{"compound": "Ba2 Bi1 Pt4 Sn3", "space_group": "No. 115", "method": "r2SCAN", "unscreened intraband plasma energy [eV]": 3.90, "smallest principal Drude plasma energy ħω_p [eV]": 2.24, "ħω of the lowest plasmon [eV]": 11.65, "localised surface plasmon Q factor (−ε_1/ε_2) for 633 nm light": 0.61, "solar absorptance α_s (opaque) [%]": 39, "T_lum (film thickness 10 nm) [%]": 37}
{"compound": "Ir12 P7 Y2", "space_group": "No. 147", "method": "r2SCAN", "unscreened intraband plasma energy [eV]": 2.39, "smallest principal Drude plasma energy ħω_p [eV]": 2.01, "ħω of the lowest plasmon [eV]": 22.03, "solar absorptance α_s (opaque) [%]": 51, "T_lum (film thickness 10 nm) [%]": 25, "hyperbolic bandwidth [eV]": 0.00}
{"compound": "Al6 Au12 Cu1", "space_group": "No. 148", "method": "r2SCAN", "unscreened intraband plasma energy [eV]": 4.71, "smallest principal Drude plasma energy ħω_p [eV]": 4.64, "localised surface plasmon Q factor (−ε_1/ε_2) for 633 nm light": 0.77, "solar absorptance α_s (opaque) [%]": 25, "T_lum (film thickness 10 nm) [%]": 21, "hyperbolic bandwidth [eV]": 0.00}
{"compound": "ErB2C2", "space_group": "P4/mbm", "method": "r2SCAN", "unscreened intraband plasma energy [eV]": 5.34, "ħω of the lowest plasmon [eV]": 1.71, "width of the transparent window on the high-energy side of the plasmon [eV]": 0.00, "solar absorptance α_s (opaque) [%]": 46, "T_lum (film thickness 10 nm) [%]": 65, "hyperbolic bandwidth [eV]": 0.17}
{"compound": "Ca2 Ga5 Sn1", "space_group": "No. 63", "method": "r2SCAN", "unscreened intraband plasma energy [eV]": 3.31, "smallest principal Drude plasma energy ħω_p [eV]": 2.92, "ħω of the lowest plasmon [eV]": 13.27, "solar absorptance α_s (opaque) [%]": 39, "T_lum (film thickness 10 nm) [%]": 15, "hyperbolic bandwidth [eV]": 0.00}
{"compound": "Ge1 La1 Sb1", "space_group": "No. 63", "method": "r2SCAN+rVV10", "unscreened intraband plasma energy [eV]": 4.47, "smallest principal Drude plasma energy ħω_p [eV]": 1.47, "ħω of the lowest plasmon [eV]": 14.35, "solar absorptance α_s (opaque) [%]": 45, "T_lum (film thickness 10 nm) [%]": 33, "hyperbolic bandwidth [eV]": 0.52}
{"compound": "Pt3 Rh1 Te8", "space_group": "No. 166", "method": "r2SCAN+rVV10", "unscreened intraband plasma energy [eV]": 2.51, "smallest principal Drude plasma energy ħω_p [eV]": 2.17, "ħω of the lowest plasmon [eV]": 18.56, "solar absorptance α_s (opaque) [%]": 53, "T_lum (film thickness 10 nm) [%]": 22, "hyperbolic bandwidth [eV]": 0.00}
{"compound": "Ba2 In1 Mg6", "space_group": "No. 12", "method": "r2SCAN", "unscreened intraband plasma energy [eV]": 3.35, "smallest principal Drude plasma energy ħω_p [eV]": 3.27, "ħω of the lowest plasmon [eV]": 9.52, "localised surface plasmon Q factor (−ε_1/ε_2) for 633 nm light": 0.63, "solar absorptance α_s (opaque) [%]": 32, "T_lum (film thickness 10 nm) [%]": 29}
{"compound": "Ir1 Ni4 Ti1", "space_group": "No. 216", "method": "r2SCAN", "unscreened intraband plasma energy [eV]": 2.88, "ħω of the lowest plasmon [eV]": 9.31, "solar absorptance α_s (opaque) [%]": 34, "T_lum (film thickness 10 nm) [%]": 13, "mean ε2 over 800–2500 nm (interband only, no Drude term)": 72}
{"compound": "ZnGaAl", "space_group": "I4mm", "method": "r2SCAN", "unscreened intraband plasma energy [eV]": 11.68, "smallest principal Drude plasma energy ħω_p [eV]": 11.18, "ħω of the lowest plasmon [eV]": 14.33, "localised surface plasmon Q factor (−ε_1/ε_2) for 633 nm light": 1.4, "solar absorptance α_s (opaque) [%]": 11, "T_lum (film thickness 10 nm) [%]": 7}
{"compound": "Ca1 In4 Mg15", "space_group": "No. 123", "method": "r2SCAN", "unscreened intraband plasma energy [eV]": 5.56, "smallest principal Drude plasma energy ħω_p [eV]": 4.66, "ħω of the lowest plasmon [eV]": 11.14, "localised surface plasmon Q factor (−ε_1/ε_2) for 633 nm light": 1.7, "solar absorptance α_s (opaque) [%]": 16, "T_lum (film thickness 10 nm) [%]": 19}
{"compound": "Ga1 Ir2 V1", "space_group": "No. 139", "method": "r2SCAN", "unscreened intraband plasma energy [eV]": 3.77, "smallest principal Drude plasma energy ħω_p [eV]": 2.65, "ħω of the lowest plasmon [eV]": 14.30, "solar absorptance α_s (opaque) [%]": 43, "T_lum (film thickness 10 nm) [%]": 13, "hyperbolic bandwidth [eV]": 0.00}
{"compound": "Ba1 In3 Pd2", "space_group": "No. 63", "method": "r2SCAN", "unscreened intraband plasma energy [eV]": 3.64, "smallest principal Drude plasma energy ħω_p [eV]": 3.43, "ħω of the lowest plasmon [eV]": 10.52, "localised surface plasmon Q factor (−ε_1/ε_2) for 633 nm light": 0.23, "solar absorptance α_s (opaque) [%]": 41, "T_lum (film thickness 10 nm) [%]": 31}
{"compound": "Ir1 Si3 Th1", "space_group": "No. 107", "method": "r2SCAN", "unscreened intraband plasma energy [eV]": 3.80, "smallest principal Drude plasma energy ħω_p [eV]": 2.85, "ħω of the lowest plasmon [eV]": 17.38, "solar absorptance α_s (opaque) [%]": 48, "T_lum (film thickness 10 nm) [%]": 20, "hyperbolic bandwidth [eV]": 0.00}
{"compound": "Ge1 Rh2 Y5", "space_group": "No. 140", "method": "r2SCAN", "unscreened intraband plasma energy [eV]": 2.41, "smallest principal Drude plasma energy ħω_p [eV]": 2.34, "ħω of the lowest plasmon [eV]": 13.10, "localised surface plasmon Q factor (−ε_1/ε_2) for 633 nm light": 0.02, "solar absorptance α_s (opaque) [%]": 45, "T_lum (film thickness 10 nm) [%]": 28}
{"compound": "HgAs2", "space_group": "C2/m", "method": "r2SCAN+rVV10", "unscreened intraband plasma energy [eV]": 2.43, "smallest principal Drude plasma energy ħω_p [eV]": 1.86, "ħω of the lowest plasmon [eV]": 15.28, "solar absorptance α_s (opaque) [%]": 52, "T_lum (film thickness 10 nm) [%]": 22, "hyperbolic bandwidth [eV]": 0.00}
{"compound": "Ga2 Ni1 Zr1", "space_group": "No. 63", "method": "r2SCAN", "unscreened intraband plasma energy [eV]": 3.59, "smallest principal Drude plasma energy ħω_p [eV]": 3.03, "ħω of the lowest plasmon [eV]": 16.44, "solar absorptance α_s (opaque) [%]": 47, "T_lum (film thickness 10 nm) [%]": 23, "hyperbolic bandwidth [eV]": 0.00}
{"compound": "Cu5AgAu4", "space_group": "Pmmm", "method": "r2SCAN", "unscreened intraband plasma energy [eV]": 8.17, "smallest principal Drude plasma energy ħω_p [eV]": 7.86, "localised surface plasmon Q factor (−ε_1/ε_2) for 633 nm light": 1.5, "solar absorptance α_s (opaque) [%]": 21, "T_lum (film thickness 10 nm) [%]": 43, "hyperbolic bandwidth [eV]": 0.00}
{"compound": "SrAg4Au", "space_group": "F-43m", "method": "r2SCAN", "unscreened intraband plasma energy [eV]": 4.67, "ħω of the lowest plasmon [eV]": 9.20, "localised surface plasmon Q factor (−ε_1/ε_2) for 633 nm light": 0.94, "solar absorptance α_s (opaque) [%]": 32, "T_lum (film thickness 10 nm) [%]": 38, "mean ε2 over 800–2500 nm (interband only, no Drude term)": 34}
{"compound": "Ag1 Zn16 Zr2", "space_group": "No. 160", "method": "r2SCAN", "unscreened intraband plasma energy [eV]": 3.89, "ħω of the lowest plasmon [eV]": 13.22, "solar absorptance α_s (opaque) [%]": 42, "T_lum (film thickness 10 nm) [%]": 20, "hyperbolic bandwidth [eV]": 0.00, "mean ε2 over 800–2500 nm (interband only, no Drude term)": 38}
{"compound": "Sc3 Sn2", "space_group": "No. 127", "method": "r2SCAN", "unscreened intraband plasma energy [eV]": 2.84, "smallest principal Drude plasma energy ħω_p [eV]": 1.88, "ħω of the lowest plasmon [eV]": 14.20, "solar absorptance α_s (opaque) [%]": 51, "T_lum (film thickness 10 nm) [%]": 32, "hyperbolic bandwidth [eV]": 0.00}
{"compound": "Au1 Gd1", "space_group": "No. 63", "method": "r2SCAN", "unscreened intraband plasma energy [eV]": 3.60, "smallest principal Drude plasma energy ħω_p [eV]": 3.44, "ħω of the lowest plasmon [eV]": 12.87, "localised surface plasmon Q factor (−ε_1/ε_2) for 633 nm light": 0.55, "solar absorptance α_s (opaque) [%]": 39, "T_lum (film thickness 10 nm) [%]": 35}
{"compound": "Au1 Ga3 Ge2 Mg3", "space_group": "No. 189", "method": "r2SCAN", "unscreened intraband plasma energy [eV]": 4.71, "smallest principal Drude plasma energy ħω_p [eV]": 4.57, "ħω of the lowest plasmon [eV]": 14.71, "solar absorptance α_s (opaque) [%]": 38, "T_lum (film thickness 10 nm) [%]": 10, "hyperbolic bandwidth [eV]": 0.00}
{"compound": "Y2RhIrGa4", "space_group": "Amm2", "method": "r2SCAN", "unscreened intraband plasma energy [eV]": 4.58, "smallest principal Drude plasma energy ħω_p [eV]": 4.16, "ħω of the lowest plasmon [eV]": 14.75, "localised surface plasmon Q factor (−ε_1/ε_2) for 633 nm light": 0.06, "solar absorptance α_s (opaque) [%]": 43, "T_lum (film thickness 10 nm) [%]": 31}